DFT results

At the r2SCAN level, Ni12Sn3Bi in P4/mmm shows a Ni 3d contribution to N(EF) in states per eV per Ni atom of 0.30, a Sn 5s contribution to N(EF) in states per eV per Sn atom of 0.003, a Sn 5p contribution to N(EF) in states per eV per Sn atom of 0.11, a Bi 6s contribution to N(EF) in states per eV per Bi atom of 0.008 and a Bi 6p contribution to N(EF) in states per eV per Bi atom of 0.24.